DFT results

formula & space group & case & experiment & method & remark & result \\
\hline
tetragonal GaAl$_{4}$As$_{5}$ & I-4 & - & - & DFT-r2SCAN & - & formation energy -0.60 eV/atom \\
cubic BAs & F-43m & +3% axial strain along [001] at fixed cross-section & unstrained BAs (F-43m): smallest direct gap 4.12 eV (298 K, ellipsometry) & HISS & - & computed smallest direct gap 4.373 eV; energy relative to the unstrained cell 11.66 meV/atom; uniaxial stress, positive in tension 9.179 GPa \\
cubic TiFeCoSi & F-43m & - & - & DFT-PBEsol & - & density 7.005 g/cm³; mean distance to the nearest neighbour 2.449 Å; lattice constant a 5.655 Å; mean distance from the Ti site to its 8 nearest neighbours 2.449 Å \\
rhombohedral SrPtCuZn & R3m & uniaxially strained by +2.4% along [1-100] & - & DFT-r2SCAN & - & density of states within about 0.2 eV of the Fermi level 0.361 states/eV per atom; mean Fermi velocity 6.570 10⁵ m/s; energy relative to the unstrained cell 3.840 meV/atom; uniaxial stress, positive in tension 2.302 GPa \\
KAg2PSe4 & I-42m & - & - & DFT-HSE06 & - & computed band gap 1.47 eV \\
monoclinic GaAl$_{3}$AsP$_{2}$Sb & Cm & - & - & DFT-HSE06 & - & density 3.677 g/cm³; mean distance to the nearest neighbour 2.437 Å; lattice constant a 8.049 Å; lattice constant b 8.054 Å; lattice constant c 5.702 Å; β of the conventional cell 90.06 ° \\
tetragonal BaCoNiSb$_{2}$ & I-4m2 & - & - & DFT-HSE06 & doubtful: it relaxed to a cell whose proportions differ from the given one's by over 8% & density of states within about 0.2 eV of the Fermi level 0.316 states/eV per atom; spin polarisation near the Fermi level -10.25 %; largest spin moment on one atom 1.964 μB \\
hexagonal Nb$_{4}$SiC$_{2}$Sb & P-6m2 & - & - & DFT-PBEsol & - & formation energy -0.57 eV/atom \\
tetragonal NiCu$_{2}$ & I4/mmm & - & - & optPBE-vdW & - & density of states within about 0.2 eV of the Fermi level 0.680 states/eV per atom; mean Fermi velocity 4.399 10⁵ m/s \\
tetragonal YRu$_{2}$P$_{2}$ & I4/mmm & - & - & MACE-MPA-0 (machine-learned potential) & - & lowest optical phonon at the zone centre (negative if imaginary) 110.8 cm⁻¹ \\
Pb2CdSn2S5 & R-3m & +1.5% biaxial strain in the (0001) plane, other dimensions held & - & DFT-PBEsol & - & lowest optical phonon at the zone centre (negative if imaginary) 32.28 cm⁻¹ \\
tetragonal RbNaMg$_{2}$As$_{2}$ & P4mm & using the KNaMg$_{2}$As$_{2}$ cell parameters & - & DFT-HSE06 & - & computed band gap 1.68 eV \\
rhombohedral Sc$_{2}$Al$_{3}$Ge & R-3m & - & - & HISS & - & volume 17.5 Å³/atom \\
Y2Pt2Te & P-6m2 & - & - & DFT (LDA) & - & volume 24.4 Å³/atom \\
B2 RuAl & Pm-3m & - & - & WC & - & density of states within about 0.2 eV of the Fermi level 0.787 states/eV per atom; mean Fermi velocity 5.610 10⁵ m/s \\
cubic YPdCd$_{4}$ & F-43m & using the YPdAu$_{4}$ cell parameters & - & DFT-HSE06 & - & density of states within about 0.2 eV of the Fermi level 0.583 states/eV per atom \\
monoclinic WMo$_{2}$STe$_{3}$Se$_{2}$ & Cm & (001) biaxial strain, ε = -3% & - & r2SCAN+rVV10 & without LO-TO splitting & highest zone-center phonon frequency 390 cm-1 \\
rhombohedral Mg$_{3}$CdSe$_{4}$ & R-3m & - & - & HSEsol & - & computed smallest direct gap 2.268 eV \\
tetragonal W$_{2}$Rh$_{3}$Zn & P4/mmm & - & - & DFT-r2SCAN & - & volume 14.2 Å³/atom \\
tetragonal Mn$_{4}$Pd$_{3}$Pt & P4/mmm & - & - & DFT-PBEsol & not the ground state & volume 14.4 Å³/atom \\
cubic MgZr$_{3}$O & Pm-3m & - & - & WC & - & lowest optical phonon at the zone centre (negative if imaginary) 74.14 cm⁻¹ \\
La2RhAu & Amm2 & - & - & DFT-PBEsol & - & bulk modulus 80 GPa \\
WNi3 & I4/mmm & - & - & DFT-r2SCAN & - & phonon-limited resistivity at 300 K 21.5 μΩ cm \\
monoclinic PbCd$_{3}$Se$_{2}$S$_{2}$ & C2 & - & - & LAK & doubtful: it includes the strain energy of another functional's geometry & formation energy -0.78 eV/atom \\